Calculated properties

[DD-PBE0 on HSE06 geometries] tetragonal SrTiO3, gold-for-titanium substitution (AuTi), charge 0, spin 1/2, about C1 symmetry, nucleus: O with 1 Ti at 1.87 Å, 1 Au at 2.14 Å and 3 Sr at 2.54 to 2.89 Å, 2.14 Å from the atom with the most spin (remark: this charge is never the stable one; some of the distortion may be the host's own): a_iso(¹⁷O) = -110 MHz, anisotropic ¹⁷O hyperfine coupling constant b (A∥ = a + 2b) = -32.5 MHz, ¹⁷O NQCC = -5.35 MHz, spin-up minus spin-down electron count in the atom's Voronoi cell = 0.200 electrons
[RPBE//rev-vdW-DF2] reaction Ni(CO)4* → Ni(CO)3* + CO* on Ni/Si-terminated NiSi(111) precovered with 4.3 I per nm², 1.16 nm² of surface per periodic cell (remark: the reactant is unbound in this method, so this means little): activation energy (Ea) relative to the adsorbed reactant state = 2.02 eV
[HSE06 on r2SCAN+rVV10 geometries] wurtzite GaN with Mg on 8.33% of the cation sites and Hf on 8.33% of the cation sites, (0001) film at 0% biaxial strain, one quasi-random Ga40Mg4Hf4N48 cell, uniform polarization reversal through the layered hexagonal structure: calculated band gap (at the transition state) = 2.85 eV
[hybrid DFT (HSE06)] Al- and Cl-doped o-Hf0.5Zr0.5O2 (Pca2₁), Al on 6.25% of cation sites and Cl on 3.12% of anion sites, fully relaxed, single Hf15Zr15Al2O62Cl2 SQS: average clamped static dielectric constant = 24.2, long-axis (a) static dielectric constant, strain-clamped = 18.8, constant-strain static dielectric constant, b-axis component = 25.8, static dielectric constant along the polar c axis at fixed strain = 27.9
[PBE0-D3(BJ)/SMD//B3LYP-D4] V-O bond breaking by H2O2(aq), without O-O scission, in V2O5 modeled as a VO(OH)2-OVO(OH)2 cluster, 3 additional explicit waters, etchant concentration 1 mol/L, via initial coordination of the entering group to the metal (remark: this method missed its lab check; the metal has fewer neighbors than in many solids, so may react far more easily than its film; the metal may hold too few waters; ωB97M-V's barriers on metals are below measured ones; forms with a further bridge, which can be much lower, were left out): Gibbs free energy barrier at 25 °C (largest rise from the reactants or any preceding minimum) = 54.8 kJ/mol, log10 of the reaction rate per bond in 1/s from the Eyring equation at 25 °C with 1 M etchant = 3.2
[DFT (r2SCAN)] an extra Ir atom in amorphous SiOₓ with x = 1.5, charge +1, mean over cells (remark: not checked against measurements; the glass is a bond-switching model; an electronic state is unsure; a lower path may be missing): activation barrier for moving 10 Å from the ground-state site = 4.58 eV
[HSE06-D3(BJ)//r2SCAN+rVV10 with a ωB97M-V cluster correction] low-cristobalite SiO2(101) carrying 4.9 single (Q³) SiOH groups per 100 Å², reaction Sn-O-H* + ZrCl4 → Sn-O-ZrCl3* + HCl (next cycle's ligand exchange; following O-H* + SnCl4 → O-SnCl3* + HCl and then O-SnCl3* + H2O → O-SnCl2(OH)* + HCl and then O-SnCl2(OH)* + H2O → O-SnCl(OH)2* + HCl and then O-SnCl(OH)2* + H2O → O-Sn(OH)3* + HCl; the grafted Sn is bonded to one O and one OH of the surface), calculated in a cell of 1.63 square nanometers (remark: not checked against measurements; includes a rearrangement of the surface; the starting surface has a lower form): energy change on reactant adsorption (adsorbed minus separated) = -1.97 eV
[DFT (r2SCAN)] 4H-SiC:S (P63mc, 1.56% of C sites, [S] = 7.6×10²⁰ cm⁻³), dopants neutral and periodically repeated, site with 4 Si nearest neighbours (hexagonal), cell held at the undoped r2SCAN lattice, Wyckoff site symmetry m, SOC off (remark: not checked against measurements): calculated bandgap of the undoped material = 2.605 eV
[harmonic transition-state theory on optB88-vdW//rev-vdW-DF2] the reaction Al(N(CH3)2)2(iPr-amd)* → Al(N(CH3)2)(iPr-amd)* + N(CH3)2* on Al-terminated Ni2Al3(10-11), iPr-amd: N,N'-diisopropylacetamidinate (remark: the same calculation in rev-vdW-DF2 missed its lab check on barriers): decadic logarithm of the forward rate coefficient in s⁻¹ at 200 °C = 9.1, decadic logarithm of the forward rate coefficient in s⁻¹ at 300 °C = 9.8, decadic logarithm of the forward rate coefficient in s⁻¹ at 400 °C = 10.3, base-10 logarithm of the per-site reverse rate constant in s⁻¹ at 300 °C and unit coverages = 2.4, log10 of the fraction of gas-phase collisions with the surface that lead to reaction at 300 °C = 0.0
[r2SCAN+rVV10] hydroxylated monoclinic ZrO2(-111), with 2.3 terminal OH, 2.3 bridging OH and 2.3 H2O per nm², reaction O-H* + ZrCp(NMe2)3 → O-Zr(C5H5)(NMe2)2* + HNMe2 (first ligand exchange), 1.33 nm² cell: zero-point vibrational contribution to the activation energy out of the adsorbed precursor state = -0.02 eV, zero-point energy correction to the transition-state energy relative to the separated reactants = -0.01 eV, change in zero-point energy on adsorption, before reaction = 0.01 eV, change in the reaction energy on including ZPE, for separated reactants going to separated products = 0.01 eV
[G0W0@ωB97X-D3(BJ)//ωB97X-D3(BJ)] gaseous ZrO2, name: zirconium dioxide (remark: not checked against measurements): binding energy of occupied level 7 counted down from the HOMO, degenerate levels counted once = 25.2 eV, binding energy of occupied level 8 counted down from the HOMO, degenerate levels counted once = 37.2 eV
[DFT (r2SCAN)] GaAs in F-43m, periodically ordered alloy containing 1 Mn_Ga per 8 Ga lattice sites, charge-neutral Ga7MnAs8 cell with F-43m symmetry, sheared on the (111) plane in the [11-2] direction, remaining stresses relaxed to zero: Ga-As bond length (most elongated bond of this type) under a shear strain of 35% = 2.572 Å, Ga-As bond length (most elongated bond of this type) under a shear strain of 35.9% = 2.586 Å, Ga-As bond length (most elongated bond of this type) under a shear strain of 36.8% = 2.605 Å, Ga-As bond length (most elongated bond of this type) under a shear strain of 38.5% = 2.629 Å
[HSE06 on r2SCAN geometries] amorphous Ga-Zn oxide (Ga:Zn = 1:1), O atom (bonded to 1 Ga and 3 Zn; 2.78 Å from the defect) at an O vacancy (charge +2; the missing O was bonded to 2 Ga and 2 Zn; nearest metals Ga at 1.9 Å, Zn at 2.2 Å, Zn at 2.3 Å, Ga at 3.3 Å and Zn at 3.6 Å) (remark: such values missed their lab check; a learned potential made the glass; includes a lasting rearrangement of the glass): ¹⁷O quadrupole coupling constant (C_Q) = -4.72 MHz
[hybrid DFT (HSE06)] polar orthorhombic (Pca21) HfO2 with Sr on 3.12% of the cation sites and Nb on 6.25% of the cation sites, fully relaxed, single Hf29Nb2SrO64 SQS (remark: not checked against measurements): mean optical dielectric constant = 4.49
[ωB97M-V/SMD//B3LYP-D4] aqueous hydrolysis of the silicon model compound SiF3-SiH(SiH3)2 at the Si-Si bond, associative route in pure H₂O, 3 explicit waters in addition to the reactants (remark: this method missed its lab check): ΔG(INT3, adduct) vs. separated reactants at 25 °C = 8.2 kJ/mol, Gibbs energy of the fourth transition state relative to the separated reactants (Si-Si breaks and 2 H transfers, 25 °C) = 75.6 kJ/mol, product-complex free energy at 25 °C, referenced to the free reactants = -85.5 kJ/mol
[DFT-PBEsol] polar orthorhombic (Pca21) HfO2 with Sn on 6.25% of the cation sites, clamped to the polar phase's (111) plane at -2% biaxial strain, in its own lowest orientation, one quasi-random Hf30Sn2O64 cell (remark: not checked against measurements): relative energy (polar Pca2_1 film = 0) = -0.5 meV per formula unit